| compound | system | functional | remark | result |
|---|---|---|---|---|
| ZB indium monophosphide | N_P-Hᵢ, charge 0, C3v symmetry, local vibrational mode: the 3rd highest of 4, 2-fold degenerate | PBEsol at r2SCAN's lattice | - | harmonic wavenumber for a supercell of 64 lattice sites with single-k-point sampling 418 cm-1 |
| SiO₂(101) (α-cristobalite, 4.9 single silanols/nm²) | band of the antisymmetric Hf-Cl stretch of Cl bonded to Hf (one mode per cell) at the reacting site after the step Hf-O-H* + HfCl4 → Hf-O-HfCl3* + HCl (earlier: HfCl4 binds at O-H and loses Cl as HCl, then H2O replaces the grafted group's Cl with OH, releasing HCl (three times)), lateral cell size 1.6 nm² | r2SCAN+rVV10 | such values missed their lab check in r2SCAN+rVV10; the product may have lower forms; less sure, as it couples to atoms that were held | ω_harm 312 cm-1 |